First-principles data

HSE06 on r²SCAN geometries predicts that an O atom (bonded to 2 Ga and 1 Zn; 2.46 Å from the defect) at interstitial H (charge -1; as H on metal; nearest metals Zn at 1.6 Å, Ga at 1.7 Å, Zn at 3.0 Å, Ga at 3.2 Å and In at 3.3 Å) in amorphous InGaZnO$_{4}$ generated with a cooling rate of 3 K/ps (remark: such values missed their lab check; a learned potential made the glass; usually not the lowest form at this charge) has a ¹⁷O quadrupolar coupling constant C_Q of -4.52 MHz.

DFT (r2SCAN) predicts that an O atom (bonded to 1 In and 2 Ga; 3.24 Å from the defect) at an O vacancy (charge +2; the missing O was bonded to 1 In and 2 Ga; nearest metals Ga at 2.2 Å, Ga at 2.3 Å, In at 2.5 Å, Ga at 2.8 Å and Ga at 3.6 Å) in amorphous In-Ga-O with In:Ga = 1:1 (remark: such values missed their lab check; a learned potential made the glass) has a ¹⁷O quadrupolar coupling constant C_Q of 4.97 MHz and a η$_{Q}$ of 0.13.

HSE06 on r²SCAN geometries predicts that an O atom (bonded to 1 In and 2 Ga; 3.78 Å from the defect) at an O vacancy (charge +2; the missing O was bonded to 1 In, 2 Ga and 1 Zn; nearest metals In at 2.1 Å, Zn at 2.3 Å, Ga at 2.4 Å, Ga at 2.4 Å and In at 2.8 Å) in amorphous 1:3:2 indium-gallium-zinc oxide (remark: such values missed their lab check; a learned potential made the glass) has a ¹⁷O quadrupolar coupling constant C_Q of 3.58 MHz.

HSE06 on r²SCAN geometries gives an O atom (of a hydroxyl; neighbours Zn at 1.97 Å (which has 4 O), Zn at 2.10 Å (3 O), Zn at 2.12 Å (4 O); H at 0.973 Å; 0.97 Å from the defect) at interstitial H (charge -1; as a hydroxyl; nearest metals Zn at 2.6 Å, Zn at 2.7 Å, Zn at 2.9 Å, Ga at 3.0 Å and In at 3.2 Å) in amorphous 1:3:6 indium-gallium-zinc oxide (remark: such values missed their lab check; a learned potential made the glass; it may ionize in a larger cell; metals trap two of the electrons, and in HSE06 such forms are almost never as stable as charge +1) a ¹⁷O quadrupolar coupling constant C_Q of -7.04 MHz and a η$_{Q}$ of 0.49.

HSE06 on r²SCAN geometries gives an O atom (bonded to 3 Ga; 3.08 Å from the defect) at an O vacancy (charge 0; the missing O was bonded to 1 In and 2 Ga; nearest metals In at 1.4 Å, Ga at 1.5 Å, Ga at 2.5 Å, In at 3.4 Å and Ga at 3.6 Å) in amorphous In-Ga-O with In:Ga = 1:5 (remark: such values missed their lab check; a learned potential made the glass) a ¹⁷O quadrupolar coupling constant C_Q of 6.33 MHz.

LAK on r²SCAN geometries gives an O atom (neighbours Ga at 1.79 Å (which has 4 O), Zn at 1.92 Å (4 O), Zn at 2.05 Å (5 O); 2.67 Å from the defect) at interstitial H (charge -1; as H on metal; nearest metals Ga at 1.6 Å, Zn at 1.7 Å, Zn at 2.7 Å, Ga at 2.7 Å and Ga at 3.2 Å) in amorphous Ga-Zn oxide (Ga:Zn = 1:1) (remark: such values missed their lab check; a learned potential made the glass; usually not the lowest form at this charge; includes a lasting rearrangement of the glass; the sign means little, as η is near 1) a ¹⁷O quadrupolar coupling constant C_Q of -3.70 MHz and a η$_{Q}$ of 0.98.

DFT (r2SCAN) predicts that an O atom (bonded to 2 In and 1 Ga at 1.89 to 2.12 Å) in amorphous 1:4:1 indium-gallium-zinc oxide (defect-free, melt-quenched sample 3) (remark: such values missed their lab check; a learned potential made the glass) has a ¹⁷O quadrupolar coupling constant C_Q of 4.58 MHz and a η$_{Q}$ of 0.17.

HSE06 on r²SCAN geometries gives an O atom (bonded to 1 In and 2 Ga; 3.83 Å from the defect) at interstitial H (charge -1; as a hydroxyl; nearest metals Ga at 2.5 Å, In at 2.7 Å, In at 3.0 Å, Ga at 3.1 Å and Zn at 3.1 Å) in amorphous 1:2:1 indium-gallium-zinc oxide (remark: such values missed their lab check; a learned potential made the glass; it may ionize in a larger cell; metals trap two of the electrons, and in HSE06 such forms are almost never as stable as charge +1) a ¹⁷O quadrupolar coupling constant C_Q of 5.43 MHz.

HSE06 on r²SCAN geometries predicts that an O atom (bonded to 2 In and 2 Ga; to 2 In and 1 Ga without the defect; 3.80 Å from the defect) at an O vacancy holding two H (charge +2; as one H on metal and a hydroxyl; the missing O was bonded to 3 Ga; nearest metals Ga at 1.8 Å, Ga at 2.3 Å, Ga at 2.7 Å, Ga at 3.0 Å and Ga at 3.0 Å) in amorphous In-Ga-O with In:Ga = 1:2 (remark: such values missed their lab check; a learned potential made the glass) has a ¹⁷O quadrupolar coupling constant C_Q of -2.44 MHz.

LAK on r²SCAN geometries gives an O atom (bonded to 2 In and 1 Zn; 3.05 Å from the defect) at an O vacancy holding two H (charge +2; as one H on metal and a hydroxyl; the missing O was bonded to 3 In and 1 Ga; nearest metals Ga at 1.8 Å, In at 2.2 Å, In at 2.5 Å, In at 2.8 Å and In at 3.6 Å) in amorphous 10:1:1 indium-gallium-zinc oxide (remark: such values missed their lab check; a learned potential made the glass; includes a lasting rearrangement of the glass) a ¹⁷O quadrupolar coupling constant C_Q of 3.22 MHz.

LAK on r²SCAN geometries gives an O atom (bonded to 3 In and 1 Zn; 3.28 Å from the defect) at an O vacancy holding one H (charge +1; as H on metal; the missing O was bonded to 3 In and 1 Zn; nearest metals Zn at 2.0 Å, In at 2.1 Å, In at 2.2 Å, In at 2.8 Å and In at 3.5 Å) in amorphous In-Zn-O with In:Zn = 2:1 (remark: such values missed their lab check; a learned potential made the glass) a ¹⁷O quadrupolar coupling constant C_Q of 1.63 MHz.

DFT (r2SCAN) predicts that an O atom (bonded to 2 In and 1 Zn; 2.97 Å from the defect) at an O vacancy holding one H (charge +1; as H on metal; the missing O was bonded to 2 In and 1 Zn; nearest metals In at 2.0 Å, Zn at 2.1 Å, In at 2.1 Å, Zn at 2.9 Å and Ga at 3.6 Å) in amorphous 2:1:2 indium-gallium-zinc oxide (remark: such values missed their lab check; a learned potential made the glass) has a ¹⁷O quadrupolar coupling constant C_Q of 5.07 MHz and a η$_{Q}$ of 0.32.

HSE06 on r²SCAN geometries predicts that an O atom (bonded to 4 Zn; to 1 In and 4 Zn without the defect; 2.63 Å from the defect) at an O vacancy holding one H (charge -1; as H on metal; the missing O was bonded to 3 Zn; nearest metals Zn at 1.7 Å, Zn at 1.7 Å, Zn at 2.8 Å, Zn at 3.1 Å and In at 3.1 Å) in amorphous In-Zn-O with In:Zn = 1:2 (remark: such values missed their lab check; a learned potential made the glass; it may ionize in a larger cell; metals trap two of the electrons, and in HSE06 such forms are almost never as stable as charge +1; includes a lasting rearrangement of the glass; the sign means little, as η is near 1) has a ¹⁷O quadrupolar coupling constant C_Q of -2.11 MHz.

HSE06 on r²SCAN geometries gives an O atom (bonded to 3 In; 2.92 Å from the defect) at an O vacancy holding one H (charge +1; as H on metal; the missing O was bonded to 2 In and 1 Ga; nearest metals Ga at 2.0 Å, In at 2.1 Å, In at 2.2 Å, In at 3.4 Å and In at 3.6 Å) in amorphous In-Ga-O with In:Ga = 2:1 (remark: such values missed their lab check; a learned potential made the glass; includes a lasting rearrangement of the glass) a ¹⁷O quadrupolar coupling constant C_Q of 5.90 MHz.

HSE06 on r²SCAN geometries gives an O atom (bonded to 3 In and 1 Zn; 3.89 Å from the defect) at interstitial H (charge -1; as a hydroxyl; nearest metals In at 2.4 Å, In at 2.7 Å, In at 2.7 Å, In at 3.0 Å and Ga at 3.2 Å) in amorphous 3:1:1 indium-gallium-zinc oxide (remark: such values missed their lab check; a learned potential made the glass; the structure isn't a minimum in HSE06; it may ionize in a larger cell; metals trap two of the electrons, and in HSE06 such forms are almost never as stable as charge +1) a ¹⁷O quadrupolar coupling constant C_Q of 4.76 MHz.

LAK on r²SCAN geometries gives an O atom (bonded to 3 In and 1 Zn; 3.76 Å from the defect) at interstitial H (charge -1; as a hydroxyl; nearest metals In at 2.4 Å, Zn at 2.4 Å, In at 2.5 Å, Ga at 2.6 Å and In at 3.1 Å) in amorphous 3:2:1 indium-gallium-zinc oxide (remark: such values missed their lab check; a learned potential made the glass; metals trap two of the electrons, and in HSE06 such forms are almost never as stable as charge +1) a ¹⁷O quadrupolar coupling constant C_Q of -3.31 MHz.

LAK on r²SCAN geometries predicts that an O atom (bonded to 3 In and 1 Zn; 3.67 Å from the defect) at interstitial H (charge -1; as a hydroxyl; nearest metals Zn at 2.2 Å, In at 2.4 Å, In at 2.5 Å, In at 2.7 Å and In at 3.1 Å) in amorphous In-Zn-O with In:Zn = 5:1 (remark: such values missed their lab check; a learned potential made the glass; the structure isn't a minimum in HSE06; it may ionize in a larger cell; metals trap two of the electrons, and in HSE06 such forms are almost never as stable as charge +1; includes a lasting rearrangement of the glass) has a ¹⁷O quadrupolar coupling constant C_Q of 1.35 MHz.

DFT (r2SCAN) gives an O atom (bonded to 4 In; 3.12 Å from the defect) at interstitial H (charge -1; as a hydroxyl; nearest metals In at 2.5 Å, In at 2.7 Å, In at 2.8 Å, In at 2.9 Å and In at 2.9 Å) in In$_{2}$O$_{3}$ (amorphous) (remark: such values missed their lab check; a learned potential made the glass; it may ionize in a larger cell; metals trap two of the electrons, and in HSE06 such forms are almost never as stable as charge +1; includes a lasting rearrangement of the glass; the sign means little, as η is near 1) a ¹⁷O quadrupolar coupling constant C_Q of 1.72 MHz and a η$_{Q}$ of 0.94.

HSE06 on r²SCAN geometries gives an O atom (bonded to 3 In; 2.98 Å from the defect) at an O vacancy holding one H (charge -1; as H on metal; the missing O was bonded to 2 In and 2 Zn; nearest metals Zn at 2.0 Å, In at 2.0 Å, Zn at 2.2 Å, In at 2.4 Å and Zn at 3.1 Å) in amorphous In-Ga-Zn oxide (In:Ga:Zn = 5:1:6) (remark: such values missed their lab check; a learned potential made the glass; it may ionize in a larger cell; metals trap two of the electrons, and in HSE06 such forms are almost never as stable as charge +1) a ¹⁷O quadrupolar coupling constant C_Q of 5.00 MHz.

HSE06 on r²SCAN geometries predicts that an O atom (bonded to 3 In and 1 Zn; 3.89 Å from the defect) at interstitial H (charge -1; as a hydroxyl; nearest metals Zn at 2.2 Å, In at 2.4 Å, In at 2.6 Å, Zn at 2.7 Å and Zn at 2.8 Å) in amorphous 2:1:3 indium-gallium-zinc oxide (remark: such values missed their lab check; a learned potential made the glass; it may ionize in a larger cell; metals trap two of the electrons, and in HSE06 such forms are almost never as stable as charge +1) has a ¹⁷O quadrupolar coupling constant C_Q of 2.38 MHz.

DFT (r2SCAN) gives an O atom (bonded to 4 In at 2.17 to 2.34 Å) in amorphous 4:1:1 indium-gallium-zinc oxide (defect-free, melt-quenched sample 6) (remark: such values missed their lab check; a learned potential made the glass) a ¹⁷O quadrupolar coupling constant C_Q of -2.73 MHz and a η$_{Q}$ of 0.07.

HSE06 on r²SCAN geometries predicts that an O atom (bonded to 1 In, 1 Ga and 2 Zn; 3.17 Å from the defect) at interstitial H (charge -1; as H on metal; nearest metals In at 1.9 Å, In at 2.0 Å, Zn at 2.3 Å, Zn at 2.8 Å and In at 3.2 Å) in amorphous 3:1:2 indium-gallium-zinc oxide (remark: such values missed their lab check; a learned potential made the glass; usually not the lowest form at this charge; the sign means little, as η is near 1) has a ¹⁷O quadrupolar coupling constant C_Q of -2.29 MHz.

DFT (r2SCAN) predicts that an O atom (bonded to 2 Ga and 1 Zn; 3.62 Å from the defect) at an O vacancy holding two H (charge +2; as one H on metal and a hydroxyl; the missing O was bonded to 2 Ga and 1 Zn; nearest metals Zn at 1.7 Å, Ga at 1.8 Å, Ga at 3.1 Å, Ga at 3.3 Å and Ga at 3.3 Å) in amorphous Ga-Zn oxide (Ga:Zn = 2:1) (remark: such values missed their lab check; a learned potential made the glass; includes a lasting rearrangement of the glass) has a ¹⁷O quadrupolar coupling constant C_Q of 3.25 MHz and a η$_{Q}$ of 0.15.

DFT (r2SCAN) predicts that an O atom (bonded to 3 Ga at 1.83 to 1.92 Å) in amorphous 2:3:1 indium-gallium-zinc oxide (defect-free, melt-quenched sample 8) (remark: such values missed their lab check; a learned potential made the glass) has a ¹⁷O quadrupolar coupling constant C_Q of 5.40 MHz and a η$_{Q}$ of 0.22.